hexagonal Pr(0001) on MAX-phase Zr2InN(0001) by r²SCAN+rVV10 -> work of separation 2.77 J/m², shortest distance across 3.12 Å, contact potential -1.19 eV
1L-Bi2Se3/Ir(111) interface by r²SCAN+rVV10 -> unrelaxed work of separation 1.18 J/m², spacing 2.36 Å, work function of the contact 5.63 eV, change of vacuum level on adding the sheet -0.767 eV
Fd-3m Fe3O4(111) on P63/mmc WB2(0001) by r²SCAN+rVV10 -> work of separation 3.65 J/m², shortest distance across 2.03 Å, contact potential 0.718 eV
hexagonal CrSb(10-10) on tetragonal HfH2(101) by r²SCAN+rVV10 -> work of separation 1.58 J/m², shortest distance across 2.52 Å, contact potential 1.12 eV
SrTiO3/LaAl0.25Ga0.75O3 heterojunction (substrate: SrTiO3(001)) by a dielectric-dependent hybrid+SOC -> hole barrier from the first layer into the second 0.286 eV, computed first layer's gap 3.45 eV, computed second layer's gap 5.95 eV
Pm-3m TbZn(110) on Fm-3m ScSb(100) by r²SCAN+rVV10 -> work of separation 1.60 J/m², shortest distance across 2.77 Å, contact potential -0.616 eV
C2/m As2Te3(001) on Pnma YF3(111) by r²SCAN+rVV10 with HSE06 band edges -> valence offset (film less substrate) 5.12 eV, conduction offset (film less substrate) -4.53 eV
orthorhombic Sr2Ta2O7(010) on tetragonal BaTiO3(100), lattice match 3 by r²SCAN+rVV10 -> work of separation 1.44 J/m², shortest distance across 2.07 Å, interface dipole -0.627 eV
SnZn2Zr [P4/mmm] by r²SCAN -> density 7.80 g/cm³, energy above competing phases -5 meV/atom, cohesive energy 3.32 eV/atom, states at Fermi level 0.26 per eV per atom
fcc Au(111) on orthorhombic Si2N2O(010) by r²SCAN+rVV10 (remark: this method failed a lab check: work of separation) -> work of separation 1.23 J/m²
cubic GaSb(110) on spinel ZnCr2O4(110) by r²SCAN+rVV10 -> work of separation 1.37 J/m², shortest distance across 1.89 Å, interface dipole -0.334 eV
Al0.9375Ga0.0625As0.3125P0.6875/AlP on Al0.9375Ga0.0625As0.3125P0.6875(001) by HSE06+SOC -> electron barrier from the first layer into the second -0.170 eV, hole barrier from the first layer into the second 0.204 eV, computed first layer's gap 2.10 eV, computed second layer's gap 2.13 eV
tetragonal FePd(100) on fcc Cu(100), lattice match 2 by r²SCAN+rVV10 -> work of separation 3.26 J/m², shortest distance across 2.36 Å, contact potential -0.225 eV
Fm-3m NbN(100) on I4/mmm Rb2HgO2(001) by r²SCAN+rVV10 (remark: this method failed a lab check: work of separation) -> work of separation 0.323 J/m²
tetragonal Ni2B(110) on hexagonal Ru(0001), lattice match 2 by r²SCAN+rVV10 -> work of separation 4.55 J/m², shortest distance across 2.34 Å, contact potential -0.345 eV
Fm-3m CdF2(110) on Fm-3m CaF2(110), fit 2 by r²SCAN+rVV10 -> work of separation 1.70 J/m², shortest distance across 2.33 Å, interface dipole 0.501 eV
bcc V(110) on fluorite CaF2(111) by r²SCAN+rVV10 (remark: this method failed a lab check: work of separation) -> work of separation 0.680 J/m²
1L-ZrS2/Co(0001) interface by r²SCAN+rVV10 with HSE06 band edges (remark: this method failed a lab check: a barrier's change between two contacts, against spectra) -> electron barrier 0.400 eV, hole barrier 1.59 eV
CrO3 [Ama2] by r²SCAN+rVV10 -> shear modulus 10 GPa, Young's modulus 26 GPa
cubic AlAs(110) on 2H-AgAlO2(10-10) by r²SCAN+rVV10 -> work of separation 1.02 J/m², shortest distance across 1.82 Å, interface dipole 0.846 eV
Ge/Zn0.4375Cd0.1875Mg0.375S heterojunction (substrate: Ge(110)) by HSE06+SOC -> hole barrier from the first layer into the second 2.53 eV, computed first layer's gap 0.716 eV, computed second layer's gap 3.22 eV
cubic BaS(100) on rhombohedral Ba2PCl(10-14) by r²SCAN+rVV10 -> work of separation 0.903 J/m², shortest distance across 3.15 Å, interface dipole 0.0520 eV
tetragonal Hf2Ge(101) on fcc Cu(110) by r²SCAN+rVV10 -> work of separation 3.28 J/m², shortest distance across 2.41 Å, contact potential -1.02 eV
Nb/SiGe(001) metal-semiconductor junction by r²SCAN with HSE06 band edges (remark: this method failed a lab check: a barrier's change between two nitrides or other such compounds on Si or Ge) -> electron barrier 0.486 eV, hole barrier 0.548 eV
tetragonal Nb3B2(100) on monoclinic Nb2Se3(10-1) by r²SCAN+rVV10 -> work of separation 1.86 J/m², shortest distance across 2.57 Å, contact potential -0.888 eV
V3Ta gate on a-SiO2 by r²SCAN (remark: a learned potential made the glass) -> effective work function 3.84 eV, work function of the parted electrode 3.80 eV, unrelaxed work of separation 2.30 J/m²
cubic GaSb(100) on tetragonal LaCuOS(001) by r²SCAN+rVV10 -> work of separation 1.08 J/m², shortest distance across 2.25 Å, interface dipole -0.621 eV
orthorhombic BaPdS2(010) on tetragonal AlInP2(100) [zincblende (110)] by r²SCAN+rVV10 -> work of separation 0.723 J/m², shortest distance across 2.67 Å, interface dipole -2.22 eV
delafossite PtCoO2(0001) on cubic SrTe(100) by r²SCAN+rVV10 (remark: this method failed a lab check: work of separation) -> work of separation 2.32 J/m²
4H SiC(10-10) on Pnnm RuP2(001) by r²SCAN+rVV10 -> work of separation 3.43 J/m², shortest distance across 1.82 Å, interface dipole -0.0527 eV
fcc Au(110) on cubic Lu2O3(110) by r²SCAN+rVV10 (remark: this method failed a lab check: work of separation) -> work of separation 1.17 J/m²
GaN/In0.375Al0.625N on GaN(10−10) by HSE06+SOC -> computed first layer's gap 3.22 eV, computed second layer's gap 2.91 eV